Calculated properties

| Crystal | Space group | Theory | Remark | Formation energy [eV per atom] |
|---|---|---|---|---|
| Al7 As5 Sb2 | R3m | r²SCAN+SOC | doubtful: it includes the strain energy of another functional's geometry | -0.49 |